DFT results

With r²SCAN, we obtain for Ta<sub>2</sub>VB<sub>4</sub> (Immm) a resistivity–mean free path product along the worst axis of 13.0 ×10⁻¹⁶ Ω m² and a spin polarisation of the current of -3 %.

Calculations on CuN<sub>4</sub>S<sub>4</sub>Cl<sub>2</sub> (Pnma) with r²SCAN+rVV10 yield an enthalpy of formation of 0.2 eV atom⁻¹.